Li₂ZnSi(0001) (space group P6₃/mmc, hexagonal) (8.1 Å thick film) was studied in DFT-r2SCAN, where its electron work function equals 2.2 eV.
A sheet of SnMoSe4 (space group Cm) (2 layers) was studied in mBEEF, where its electron work function equals 5.7 eV.
Within DFT-PBEsol, the (110) surface of NiAlGe (space group F-43m) (9.9 Å film) is found to have an electron work function of 4.7 eV.
Within DFT-HSE06, Sc₂MoSi₂(100) (space group P4/mbm, tetragonal) (10.0 Å thick film) is found to have an electron work function of 3.7 eV.
Within r²SCAN+SOC, the (001) surface of ScZr4N4 (space group I4/m) (4.5 Å film) is found to have an electron work function of 2.5 eV.
Fe₄IrAl₅(110) (space group P4/mmm, tetragonal) (8.2 Å thick film) was studied in DFT-PBEsol, where its electron work function equals 4.7 eV.
Within r²SCAN+SOC, the (110) surface of YScAgCu (space group P4mm) (4.8 Å film) is found to have an electron work function of 3.3 eV.
Within DFT-PBEsol, SrNi₃Ge₂(101̄0) (space group P6₃/mmc, hexagonal) (10.4 Å thick film) is found to have an electron work function of 4.3 eV.
Within rev-vdW-DF2, the (110) surface of TiIrPdCu (space group F-43m) (4.3 Å film) (remark: doubtful: the cells may differ in a second way, such as a distortion that only some of them made, so their differences needn't come from the stated change) is found to have an electron work function of 4.8 eV.
Ru₂IrCo(112̄0) (space group P6̄m2, hexagonal) (5.3 Å thick film) was studied in DFT-PBEsol, where its electron work function equals 4.7 eV.
HfPtCuIn(110) (space group F4̄3m, cubic) (9.1 Å thick film) was studied in TM, where its electron work function equals 4.3 eV.
Within DFT-r2SCAN, MgYZn(101̄0) (space group P6̄2m, hexagonal) (12.9 Å thick film) is found to have an electron work function of 3.1 eV.
VMo(110) (space group Pm3̄m, cubic) (8.6 Å thick film) was studied in DFT-PBEsol, where its electron work function equals 4.7 eV.
Within DFT-r2SCAN, CaPdAuAg(100) (space group I4̄m2, tetragonal) (4.2 Å thick film) is found to have an electron work function of 3.5 eV.
A two-dimensional crystal of TiSe₂ (space group R3̄m, rhombohedral) (1 monolayer) was studied in r²SCAN+D3(BJ) (remark: doubtful), where its electron work function equals 5.4 eV.
Within WC, PoSe₃(001) (space group Im3̄m, cubic) (14.7 Å thick film) is found to have an electron work function of 5.1 eV.
CaNiSb₂(100) (space group P4/nmm, tetragonal) (6.5 Å thick film) was studied in DFT-HSE06, where its electron work function equals 3.8 eV.
The (100) surface of SrPd2ZnAl (space group I-4m2) (4.2 Å film) was studied in DFT-PBEsol, where its electron work function equals 3.5 eV.
Ti₃Ni₂Si₄(001) (space group C2/m, monoclinic) (13.6 Å thick film) was studied in AM05, where its electron work function equals 3.6 eV.
Within DFT-HSE06, a film, in (100) orientation, of Pd₂Au₂Bi (thickness ≈ 14 Å, indices referred to the ordered cell, Cu substituted for the outermost Au) is found to have an electron work function of 4.5 eV.
Within HSE03, AgInBi(110) (space group F4̄3m, cubic) (4.8 Å thick film) (remark: doubtful) is found to have an electron work function of 4.2 eV.
Within DFT-HSE06, Mg₃Au₂In(110) (space group Pmc2₁, orthorhombic) (7.9 Å thick film) is found to have an electron work function of 3.9 eV.
Within DFT-r2SCAN, Pt₄Pd₃(100) (space group Immm, orthorhombic) (5.5 Å thick film) is found to have an electron work function of 5.3 eV.
A two-dimensional crystal of Hf₃V₂S₁₀ (space group C2/m, monoclinic) (1 monolayer) was studied in DFT (LDA), where its electron work function equals 6.2 eV.
Hf₂Zr₃N₄(101̄0) (space group P3̄m1, trigonal) (8.3 Å thick film) was studied in DFT-r2SCAN, where its electron work function equals 3.6 eV.
Within DFT-r2SCAN, the (110) surface of Fe4Pt (space group I4/m) (13.8 Å film) is found to have an electron work function of 3.7 eV.
The (100) surface of Ni2InTe (space group Pbcm) (7.9 Å film) was studied in HSE12, where its electron work function equals 4.5 eV.
Within r²SCAN+SOC, YTiIr₂Al(100) (space group I4̄m2, tetragonal) (4.0 Å thick film) is found to have an electron work function of 3.8 eV.
Ti₅VIr₆(001) (space group Immm, orthorhombic) (18.2 Å thick film) was studied in DFT-r2SCAN, where its electron work function equals 4.6 eV.
The (001) surface of TaMoSi (space group Pnma) (8.0 Å film) was studied in DFT (LDA), where its electron work function equals 4.8 eV.
The (001) surface of Zr2Sn (space group Pnma) (9.1 Å film) was studied in DFT-PBEsol, where its electron work function equals 3.4 eV.
Within r²SCAN+D3(BJ), the (001) surface of CaLa2Zn (space group Immm) (12.3 Å film) is found to have an electron work function of 2.6 eV.